| Compound | Symmetry | Case | Functional | Remark | E_form(ε_biax = +2%) − E_form(ε_biax = 0), (001) plane, q = -1, E_F = E_V [meV] |
|---|---|---|---|---|---|
| quartz (SiO2) | P3_221 | pair made of substitutional S on the O site and a F interstitial (S_O–F_i), most favourable atomic arrangement for each defect charge | HSE06 | it may have changed its form; not checked against measurements | -329 |